Simulation summary

According to HSE, Cu₃Ni (Fm3̄m) has a density of electronic states g(E) within roughly 0.2 eV on either side of the Fermi level of 0.259 states/eV per atom and an average Fermi velocity of 8.578 10⁵ m/s.
According to r²SCAN, VTa₂ (I4/mmm) has a density of electronic states g(E) within roughly 0.2 eV on either side of the Fermi level of 1.481 states/eV per atom, an average Fermi velocity of 4.105 10⁵ m/s, a Drude plasma energy ħω_p averaged over directions of 7.118 eV, an ab-plane unscreened plasma frequency of 7.595 eV, an ωp ∥ c of 6.054 eV and a product of resistivity and electron mean free path, averaged over directions of 4.764 10⁻¹⁶ Ω m².
At the HSE level, NiV (Pm3̄m) shows a density of electronic states g(E) within roughly 0.2 eV on either side of the Fermi level of 0.394 states/eV per atom, a spin polarisation near the Fermi level of 98.73 % and a largest on-site spin moment of 1.808 Bohr magnetons.
According to r²SCAN, ordered CaPd₂Si₀.₅Ge₀.₅As (Amm2) has a density of electronic states g(E) within roughly 0.2 eV on either side of the Fermi level of 0.417 states/eV per atom.
According to r²SCAN, PdNiGe (P4/nmm) (+0.75% biaxial strain in the (110) plane) has a density of electronic states g(E) within roughly 0.2 eV on either side of the Fermi level of 0.167 states/eV per atom, an E_strained − E_unstrained of 1.492 meV per atom and an average in-plane normal stress (+ tensile, − compressive) of 2.303 GPa.
At the optB88-vdW level, Cr₆PdPtN₂ (Fm3̄m) (+4.5% shear strain between [001] and [110]) shows a density of electronic states g(E) within roughly 0.2 eV on either side of the Fermi level of 1.400 states/eV per atom and a largest on-site spin moment of 0.002 Bohr magnetons.
According to HISS+SOC, Hf₄AgGaN₂ (P6̄m2) has a density of electronic states g(E) within roughly 0.2 eV on either side of the Fermi level of 0.300 states/eV per atom.
At the r2SCAN+SOC level, V₃P (Pm3̄n) (remark: doubtful: the average over energy may be far from the value at the Fermi level itself, and can even change the other way) shows a density of electronic states g(E) within roughly 0.2 eV on either side of the Fermi level of 0.590 states/eV per atom.
At the r²SCAN level, dizirconium carbide (Zr₂C) (P3̄m1) shows a density of electronic states g(E) within roughly 0.2 eV on either side of the Fermi level of 0.609 states/eV per atom and an average Fermi velocity of 3.282 10⁵ m/s.
At the r²SCAN level, Al₄N₃As (R3̄m) shows a density of electronic states g(E) within roughly 0.2 eV on either side of the Fermi level of 0.131 states/eV per atom.
At the optB88-vdW level, Ta₂Co (I4/mcm) (remark: doubtful: the average over energy may be far from the value at the Fermi level itself, and can even change the other way) shows a density of electronic states g(E) within roughly 0.2 eV on either side of the Fermi level of 0.840 states/eV per atom.
At the GGA-PBEsol level, CdTi (P6̄m2) (on the lattice of MgTi) shows a density of electronic states g(E) within roughly 0.2 eV on either side of the Fermi level of 0.774 states/eV per atom, a Drude plasma energy ħω_p averaged over directions of 3.251 eV, an ab-plane unscreened plasma frequency of 3.930 eV, a product of resistivity and electron mean free path, averaged over directions of 19.52 10⁻¹⁶ Ω m² and a bulk resistivity × MFP, basal plane of 13.53 10⁻¹⁶ Ω m².
At the HSE level, ordered TiSi₀.₅Ge₀.₅ (Cmmm) shows a density of electronic states g(E) within roughly 0.2 eV on either side of the Fermi level of 0.305 states/eV per atom.
According to optB88-vdW, TaPd₅ (Cmmm) (+2.4% biaxial strain in the (010) plane, other dimensions held) has a density of electronic states g(E) within roughly 0.2 eV on either side of the Fermi level of 0.541 states/eV per atom.
At the OFR2 level, B3AlP3As (Amm2) (at 3 GPa) shows a density of electronic states g(E) within roughly 0.2 eV on either side of the Fermi level of 0.026 states/eV per atom.
At the HSE level, trigonal barium silicide (P3̄m1) (-0.75% biaxial strain in the (0001) plane) shows a density of electronic states g(E) within roughly 0.2 eV on either side of the Fermi level of 0.200 states/eV per atom, an average Fermi velocity of 6.220 10⁵ m/s, an E_strained − E_unstrained of 1.318 meV per atom and an average in-plane normal stress (+ tensile, − compressive) of -1.106 GPa.
At the r²SCAN level, 211 MAX phase Ti₂AlC shows a density of electronic states g(E) within roughly 0.2 eV on either side of the Fermi level of 0.323 states/eV per atom.
According to HSE, MgY4Ga3 (P4/mmm) has a density of electronic states g(E) within roughly 0.2 eV on either side of the Fermi level of 0.457 states/eV per atom.
According to r2SCAN-L, VAuAl (P6₃/mmc) (remark: not the ground state) has a density of electronic states g(E) within roughly 0.2 eV on either side of the Fermi level of 0.581 states/eV per atom, a spin polarisation near the Fermi level of 39.56 % and a largest on-site spin moment of 2.188 Bohr magnetons.
At the r²SCAN level, Nb₂Co (I4/mcm) (-1.5% biaxial strain in the (110) plane) shows a density of electronic states g(E) within roughly 0.2 eV on either side of the Fermi level of 0.859 states/eV per atom, an E_strained − E_unstrained of 5.167 meV per atom and an average in-plane normal stress (+ tensile, − compressive) of -3.795 GPa.
According to MS-PBEl, zirconium disilicide (ZrSi₂) (P6₄22) has a density of electronic states g(E) within roughly 0.2 eV on either side of the Fermi level of 0.410 states/eV per atom.
At the GGA-PBEsol level, Pb₅Si₃ (Pm) shows a density of electronic states g(E) within roughly 0.2 eV on either side of the Fermi level of 0.239 states/eV per atom.
At the GGA-PBEsol level, PdIn (P6₃/mmc) shows a density of electronic states g(E) within roughly 0.2 eV on either side of the Fermi level of 0.366 states/eV per atom, an average Fermi velocity of 8.664 10⁵ m/s, a Drude plasma energy ħω_p averaged over directions of 7.071 eV, an ab-plane unscreened plasma frequency of 7.845 eV, an ωp ∥ c of 5.186 eV and a product of resistivity and electron mean free path, averaged over directions of 10.60 10⁻¹⁶ Ω m².
According to mBEEF, Mo₃Rh₂Co (P6̄m2) (at 4 GPa) has a density of electronic states g(E) within roughly 0.2 eV on either side of the Fermi level of 0.916 states/eV per atom, a spin polarisation near the Fermi level of -7.57 % and a largest on-site spin moment of 1.046 Bohr magnetons.